Calculated properties

compound  space group  theory  result
NiSe2Br  C2/m  r2SCAN+rVV10  3d-projected electron count per Ni site in the occupied bands 8.6; mean energy of the filled nickel 3d states measured from the Fermi level -2.90 eV; 4p-projected electron count per Se site in the occupied bands 4.2; mean energy of the filled selenium 4p states measured from the Fermi level -3.75 eV; 4p-projected electron count per Br site in the occupied bands 5.3; mean energy of the filled bromine 4p states measured from the Fermi level -2.08 eV
B$_{4}$Fe$_{2}$Rh$_{3}$Y$_{2}$  Fmmm, #69  r2SCAN  4d-projected electron count per Y site in the occupied bands 1.9; mean energy of the filled yttrium 4d states measured from the Fermi level -2.93 eV; 3d-projected electron count per Fe site in the occupied bands 6.7; mean energy of the filled iron 3d states measured from the Fermi level -2.78 eV; 4d-projected electron count per Rh site in the occupied bands 8.2; mean energy of the filled rhodium 4d states measured from the Fermi level -3.88 eV
Co2TeSe3  C2/m  r2SCAN+rVV10  3d-projected electron count per Co site in the occupied bands 7.8; mean energy of the filled cobalt 3d states measured from the Fermi level -1.74 eV; 5s-projected electron count per Te site in the occupied bands 1.9; mean energy of the filled tellurium 5s states measured from the Fermi level -11.50 eV; 5p-projected electron count per Te site in the occupied bands 4.0; mean energy of the filled tellurium 5p states measured from the Fermi level -3.40 eV
MoCoSeO₆  P2₁2₁2  r2SCAN+U+rVV10  3d-projected electron count per Co site in the occupied bands 7.2; band center ε_3d − E$_{VBM}$ of occupied Co states -2.48 eV; 4d-projected electron count per Mo site in the occupied bands 3.4; band center ε_4d − E$_{VBM}$ of occupied Mo states -4.20 eV; 4p-projected electron count per Se site in the occupied bands 2.0; band center ε_4p − E$_{VBM}$ of occupied Se states -5.59 eV
O$_{2}$RbY  R$\bar{3}$m, #166  r2SCAN  4p-projected electron count per Rb site in the occupied bands 5.9; band center ε_4p − E$_{VBM}$ of occupied Rb states -9.94 eV; 4d-projected electron count per Y site in the occupied bands 1.2; band center ε_4d − E$_{VBM}$ of occupied Y states -1.51 eV; 2p-projected electron count per O site in the occupied bands 5.1; band center ε_2p − E$_{VBM}$ of occupied O states -1.00 eV
Cu$_{2}$La$_{2}$Sn  Cmmm, #65  r2SCAN  5s-projected electron count per Sn site in the occupied bands 1.4; mean energy of the filled tin 5s states measured from the Fermi level -7.29 eV; 5p-projected electron count per Sn site in the occupied bands 2.9; mean energy of the filled tin 5p states measured from the Fermi level -1.94 eV
NaGaCr4S8  F-43m  r2SCAN  4s-projected electron count per Ga site in the occupied bands 1.0; band center ε_4s − E$_{VBM}$ of occupied Ga states -7.58 eV; 4p-projected electron count per Ga site in the occupied bands 1.6; 3d-projected electron count per Cr site in the occupied bands 4.7; band center ε_3d − E$_{VBM}$ of occupied Cr states -1.76 eV; 3p-projected electron count per S site in the occupied bands 4.7
B$_{2}$CuRh$_{5}$Sc$_{2}$  P4/mbm, #127  r2SCAN  2p-projected electron count per B site in the occupied bands 2.5; mean energy of the filled boron 2p states measured from the Fermi level -4.44 eV
ClGaGe  Cmcm, #63  r2SCAN+rVV10  4s-projected electron count per Ga site in the occupied bands 1.1; band center ε_4s − E$_{VBM}$ of occupied Ga states -6.79 eV; 4p-projected electron count per Ga site in the occupied bands 1.4; 4s-projected electron count per Ge site in the occupied bands 1.2; band center ε_4s − E$_{VBM}$ of occupied Ge states -9.11 eV; 4p-projected electron count per Ge site in the occupied bands 2.8
CoLa$_{2}$Y$_{2}$  C2/m, #12  r2SCAN  3d-projected electron count per Co site in the occupied bands 7.9; mean energy of the filled cobalt 3d states measured from the Fermi level -1.85 eV
MnRuV  I4mm, #107  r2SCAN  3d-projected electron count per V site in the occupied bands 3.9; mean energy of the filled vanadium 3d states measured from the Fermi level -2.19 eV; 3d-projected electron count per Mn site in the occupied bands 5.6; mean energy of the filled manganese 3d states measured from the Fermi level -2.77 eV; 4d-projected electron count per Ru site in the occupied bands 7.4; mean energy of the filled ruthenium 4d states measured from the Fermi level -2.94 eV
CeLi$_{2}$Rb$_{2}$S$_{4}$  C2/m, #12  r2SCAN+rVV10  4p-projected electron count per Rb site in the occupied bands 6.0; band center ε_4p − E$_{VBM}$ of occupied Rb states -10.03 eV; 5d-projected electron count per Ce site in the occupied bands 2.2; 4f-projected electron count per Ce site in the occupied bands 1.0; band center ε_4f − E$_{VBM}$ of occupied Ce states -0.60 eV; 3p-projected electron count per S site in the occupied bands 4.9
MgNiRuSn  F$\bar{4}$3m, #216  r2SCAN  3d-projected electron count per Ni site in the occupied bands 9.0; mean energy of the filled nickel 3d states measured from the Fermi level -2.09 eV; 4d-projected electron count per Ru site in the occupied bands 7.9; mean energy of the filled ruthenium 4d states measured from the Fermi level -2.25 eV; 5s-projected electron count per Sn site in the occupied bands 1.4; mean energy of the filled tin 5s states measured from the Fermi level -8.81 eV
F$_{6}$HgNiZn  P$\bar{3}$1c, #163  r2SCAN+U  5d-projected electron count per Hg site in the occupied bands 9.9; band center ε_5d − E$_{VBM}$ of occupied Hg states -3.84 eV; 3d-projected electron count per Zn site in the occupied bands 10; band center ε_3d − E$_{VBM}$ of occupied Zn states -3.17 eV; 3d-projected electron count per Ni site in the occupied bands 8.1; band center ε_3d − E$_{VBM}$ of occupied Ni states -1.55 eV
Rb4ZnH6  Cm  r2SCAN  4p-projected electron count per Rb site in the occupied bands 6.0; band center ε_4p − E$_{VBM}$ of occupied Rb states -10.76 eV; 3d-projected electron count per Zn site in the occupied bands 10; band center ε_3d − E$_{VBM}$ of occupied Zn states -5.61 eV; 1s-projected electron count per H site in the occupied bands 1.6; band center ε_1s − E$_{VBM}$ of occupied H states -1.33 eV
B$_{13}$CoLu$_{4}$  P4/mnc, #128  r2SCAN  2p-projected electron count per B site in the occupied bands 2.4; mean energy of the filled boron 2p states measured from the Fermi level -4.60 eV
Au$_{4}$InTi  Pmmm, #47  r2SCAN  5p-projected electron count per In site in the occupied bands 2.3; mean energy of the filled indium 5p states measured from the Fermi level -4.49 eV
Ca$_{2}$Cl$_{2}$CuO$_{10}$Po$_{4}$  P$\bar{1}$, #2  r2SCAN+U  3d-projected electron count per Cu site in the occupied bands 9.2; band center ε_3d − E$_{VBM}$ of occupied Cu states -3.23 eV; 6p-projected electron count per Po site in the occupied bands 1.8; band center ε_6p − E$_{VBM}$ of occupied Po states -4.08 eV; 3p-projected electron count per Cl site in the occupied bands 5.7; band center ε_3p − E$_{VBM}$ of occupied Cl states -1.71 eV
NNb$_{3}$Rh  Cmcm, #63  r2SCAN  4d-projected electron count per Nb site in the occupied bands 3.9; mean energy of the filled niobium 4d states measured from the Fermi level -2.82 eV; 4d-projected electron count per Rh site in the occupied bands 8.2; mean energy of the filled rhodium 4d states measured from the Fermi level -3.37 eV; 2p-projected electron count per N site in the occupied bands 4.0; mean energy of the filled nitrogen 2p states measured from the Fermi level -6.28 eV
AuGaSb  P-1  r2SCAN  5s-projected electron count per Sb site in the occupied bands 1.8; mean energy of the filled antimony 5s states measured from the Fermi level -9.18 eV; 5p-projected electron count per Sb site in the occupied bands 3.3; mean energy of the filled antimony 5p states measured from the Fermi level -3.20 eV
CInTiV  P$\bar{6}$m2, #187  r2SCAN  3d-projected electron count per Ti site in the occupied bands 2.8; mean energy of the filled titanium 3d states measured from the Fermi level -2.50 eV; 3d-projected electron count per V site in the occupied bands 3.8; mean energy of the filled vanadium 3d states measured from the Fermi level -2.32 eV; 5s-projected electron count per In site in the occupied bands 1.1; mean energy of the filled indium 5s states measured from the Fermi level -5.82 eV
Ir$_{4}$PdSc$_{5}$  P4/mmm, #123  r2SCAN  3d-projected electron count per Sc site in the occupied bands 1.8; mean energy of the filled scandium 3d states measured from the Fermi level -2.88 eV; 5d-projected electron count per Ir site in the occupied bands 8.1; mean energy of the filled iridium 5d states measured from the Fermi level -3.03 eV; 4d-projected electron count per Pd site in the occupied bands 9.3; mean energy of the filled palladium 4d states measured from the Fermi level -3.61 eV
InSnBr2Cl  Imm2  r2SCAN+rVV10  4p-projected electron count per Br site in the occupied bands 5.3; band center ε_4p − E$_{VBM}$ of occupied Br states -2.96 eV; 3p-projected electron count per Cl site in the occupied bands 5.4; band center ε_3p − E$_{VBM}$ of occupied Cl states -3.69 eV
Cs$_{2}$CuF$_{10}$H$_{4}$  P2$_{1}$/c, #14  r2SCAN  5p-projected electron count per Cs site in the occupied bands 6.0; band center ε_5p − E$_{VBM}$ of occupied Cs states -3.99 eV; 3d-projected electron count per Cu site in the occupied bands 8.6; band center ε_3d − E$_{VBM}$ of occupied Cu states -4.19 eV; 1s-projected electron count per H site in the occupied bands 0.3; band center ε_1s − E$_{VBM}$ of occupied H states -5.48 eV
InPdZnZr  F$\bar{4}$3m, #216  r2SCAN  5s-projected electron count per In site in the occupied bands 1.2; mean energy of the filled indium 5s states measured from the Fermi level -7.02 eV; 5p-projected electron count per In site in the occupied bands 2.8; mean energy of the filled indium 5p states measured from the Fermi level -3.54 eV
WPt6Ga  P4/mmm  r2SCAN  4p-projected electron count per Ga site in the occupied bands 2.2; mean energy of the filled gallium 4p states measured from the Fermi level -5.20 eV
KHAs2O6  P21/c  r2SCAN  3p-projected electron count per K site in the occupied bands 6.0; band center ε_3p − E$_{VBM}$ of occupied K states -10.55 eV; 1s-projected electron count per H site in the occupied bands 0.3; band center ε_1s − E$_{VBM}$ of occupied H states -6.12 eV; 4s-projected electron count per As site in the occupied bands 0.6; band center ε_4s − E$_{VBM}$ of occupied As states -9.26 eV
Br$_{8}$CaPb$_{2}$Sn  P2/m, #10  r2SCAN+rVV10  6s-projected electron count per Pb site in the occupied bands 2.0; band center ε_6s − E$_{VBM}$ of occupied Pb states -7.07 eV; 6p-projected electron count per Pb site in the occupied bands 1.3; 5s-projected electron count per Sn site in the occupied bands 2.0; band center ε_5s − E$_{VBM}$ of occupied Sn states -5.04 eV; 5p-projected electron count per Sn site in the occupied bands 1.4
Au2ZnIn  P21/m  r2SCAN  5d-projected electron count per Au site in the occupied bands 9.7; mean energy of the filled gold 5d states measured from the Fermi level -4.94 eV; 3d-projected electron count per Zn site in the occupied bands 10; mean energy of the filled zinc 3d states measured from the Fermi level -7.77 eV; 5s-projected electron count per In site in the occupied bands 1.4; mean energy of the filled indium 5s states measured from the Fermi level -5.29 eV
Al$_{4}$Sc$_{5}$Zn  P4/mmm, #123  r2SCAN  3d-projected electron count per Sc site in the occupied bands 2.0; mean energy of the filled scandium 3d states measured from the Fermi level -1.78 eV; 3d-projected electron count per Zn site in the occupied bands 9.9; mean energy of the filled zinc 3d states measured from the Fermi level -7.28 eV; 3p-projected electron count per Al site in the occupied bands 2.4; mean energy of the filled aluminum 3p states measured from the Fermi level -2.65 eV
MnPd$_{12}$Sb$_{3}$  P4/mmm, #123  r2SCAN  5p-projected electron count per Sb site in the occupied bands 3.0; mean energy of the filled antimony 5p states measured from the Fermi level -5.09 eV
C$_{10}$H$_{15}$NO$_{2}$  P$\bar{1}$, #2  r2SCAN+rVV10  2p-projected electron count per N site in the occupied bands 2.2; band center ε_2p − E$_{VBM}$ of occupied N states -7.56 eV